Calculated properties

An O atom (bonded to 1 Ga and 3 Zn; 3.32 Å from the defect) at an O vacancy holding one H (charge -1; as H on metal; the missing O was bonded to 1 Ga and 3 Zn; nearest metals Ga at 1.7 Å, Zn at 1.9 Å, Zn at 2.1 Å, Zn at 2.3 Å and Ga at 3.5 Å) in Ga-Zn-O in the amorphous phase (Ga:Zn at. ratio 1:2) was studied in LAK on r2SCAN geometries (remark: such values missed their lab check; a learned potential made the glass; metals trap two of the electrons, and in HSE06 such forms are almost never as stable as charge +1), where its C_Q(¹⁷O) equals 2.53 MHz.

The reaction Si-CH3 + HBr → Si-Br + CH4 of one molecule with one Si-CH3 bond in methylated silica glass (SiCOH) with three Si atoms per methyl group (simulation cell Si30C10O55H30) (for one 1.83 Å Si–C bond selected for low transition-state energy, attacked Si coordinated by 3 O and 1 C, leaving C by 3 H and 1 Si, at 110°, 110° and 112° to the breaking bond) was studied in transition-state theory on r2SCAN+rVV10 (remark: not checked against measurements; the glass is a bond-switching model; may be several orders of magnitude too high; no tunnelling or back reaction), where its log10 of the rate constant in s⁻¹ from the pre-reaction complex at 25 °C equals -15.2 and its log10 of the number of reactions per bond per second at 25 °C when equilibrated with the gas at 1 bar equals -19.3.

The reaction Zn-O + NH3 → Zn-NH2 + H-O of one molecule with one Zn-O bond in amorphous InGaZnO4 (at one 1.97 Å bond picked as typical, with the attacked Zn bonded to 5 O, and the leaving O to 1 Ga, 1 Zn and 1 In at angles of 99° and 126° to the bond) was studied in PBE0-D3(BJ) on r2SCAN+rVV10 geometries (remark: a learned potential made the glass), where its calculated band gap Eg at Γ of the pristine host (no molecule present) equals 3.24 eV and its calculated cell bandgap at the Γ point with the molecule adjacent, prior to reaction equals 3.30 eV.

Within HSE06-D3(BJ)//r2SCAN+rVV10, the etch reaction GaF3(s) + 3 Hacnac(g) → Ga(acnac)3(g) + 3 HF(g) (acnac = 4-iminopent-2-en-2-olate) of GaF3 bulk (space group R-3c) (remark: only r2SCAN+rVV10 has a lab check's verdict) is found to have an overall reaction energy per atom removed of 1.78 eV.

Within PBEsol, rutile TiO2 with 1 Sc for Ti and 1 Cl for O in 16 formula units (lowest arrangement found, stress-free, space group Cm, the ideal rutile cell's axes a ≤ b, single domain at 0 K and fixed strain) (remark: the same calculation in r2SCAN+rVV10 missed its lab check; the rutile cell can't hold a distortion that may lower it; the cell is polar, so this may be a frozen ferroelectric's response; undoped rutile TiO2 comes out much too soft) is found to have a secant permittivity along c between ±1 MV/cm of 156, a ΔPc at 1 MV/cm (E ∥ c, stiffer sense) of 13.59 μC/cm², an electrostatic energy density stored under a c-axis field of 1 MV/cm in the stiffer sense of 6.63 J/cm³, an induced dipole moment per unit volume at 1 MV/cm along +c or −c, whichever is dielectrically softer of 13.88 μC/cm² and an ESD at 1 MV/cm (along c, softer polarity) of 6.78 J/cm³.

the splitting of the Ti–N bond of TiF3-NH2 (a molecular model of the oxidised surface of titanium nitride) on reaction with H3PO4 in water (3 extra explicit H2O, [etchant] = 1 M, incoming ligand coordinates to the metal first) was studied in ωB97M-V/SMD//B3LYP-D4 (remark: this method missed its lab check; the metal has fewer neighbors than in many solids, so may react far more easily than its film; the metal may hold too few waters; ωB97M-V's barriers on metals are below measured ones), where its overall free-energy barrier ΔG‡ (25 °C, largest climb from the reactants or any earlier minimum) equals 50.6 kJ/mol and its per-bond log10 TST rate (rate in s⁻¹) for 1 M etchant at T = 25 °C equals 3.9.

Within LAK on r2SCAN geometries, an In atom (bonded to 5 O; 2.78 Å from the defect) at interstitial H (charge +1; as a hydroxyl; nearest metals Zn at 2.5 Å, In at 2.5 Å, In at 2.8 Å, In at 2.9 Å and Ga at 2.9 Å) in In-Ga-Zn oxide (amorphous, 3:1:2 metal atomic ratio) (remark: such values missed their lab check, which had only other elements; a learned potential made the glass) is found to have an indium-115 quadrupolar coupling C_Q of 106 MHz.

Within r2SCAN, the complex formed by a Na interstitial defect and Hf incorporated on the Si sublattice in quartz (SiO2) (space group P3221) (total magnetic moment 1 μB for q = 0 and 0 μB for q = -1) (remark: one charge is never the lowest (negative U)) is found to have a mass-weighted atomic displacement between the relaxed 0 and -1 charge states of 16.10 amu^½ Å and a largest atomic displacement between the 0 and -1 charge states of 1.52 Å.

CNH2(a) → CNH(a) + H(a) on Ti5Si3(0001)-Si/Ti was studied in optB88-vdW//rev-vdW-DF2 (remark: not checked against measurements; the program warned about an electronic state; an adsorbed atom has sunk below the surface), where its ΔE of reaction with adsorbates at infinite separation equals -1.63 eV.

The O atom (of those within 4 Å) whose 1s level changes most at an O vacancy (charge +2) in In-Ga-Zn oxide (amorphous, 1:4:1 metal atomic ratio) was studied in r2SCAN with a full core hole (remark: such values missed their lab check; a learned potential made the glass; most sites include a lasting rearrangement of the glass), where its O K-edge absorption onset averaged over the 3 sites bonded to 1 Ga and 2 Zn (0.25 Mb threshold, 1 eV broadening, calibrated to the measured ZnO peak) equals 531.93 eV, its O K-edge absorption onset averaged over the 3 sites bonded to 2 In and 2 Ga (0.25 Mb threshold, 1 eV broadening, calibrated to the measured ZnO peak) equals 531.99 eV, its O K-edge absorption onset averaged over the 5 sites bonded to 1 In and 2 Ga (0.25 Mb threshold, 1 eV broadening, calibrated to the measured ZnO peak) equals 531.91 eV, its ⟨E_onset⟩ of the O K edge (mean of 3 sites coordinated to 1 In + 1 Ga + 1 Zn, σ_abs = 0.25 Mb, broadening 1 eV, aligned to exp. ZnO peak) equals 531.63 eV, its center of gravity of the O K-edge absorption from 528 to 548 eV (mean of 34 sites, 1 eV broadening, energy scale calibrated to the measured ZnO peak) equals 538.65 eV and its O K-edge absorption centroid (528–548 eV, 1 eV broadening, calibrated to the measured ZnO peak, minimum over 34 sites) equals 538.03 eV.

Within PBE0-D3(BJ)//ωB97X-D3(BJ), the gas-phase proton-transfer reaction SiBr3NH2 + NH3 → SiBr2(NH2)2 + HBr (remark: the same calculation in ωB97M-V missed its lab check on activation energies; the saddle lies below the separated products) is found to have an enthalpy of activation at 298 K (singlet pathway, from separated reactants) of 7.4 kJ/mol.

gaseous BMe(OH2) (name: aqua(methyl)boron) was studied in binary-encounter-Bethe (BEB) theory on Hartree-Fock orbitals with an ωB97M-V threshold (remark: this method missed its lab check), where its maximum total ionisation cross section by electron impact equals 7.37 Å².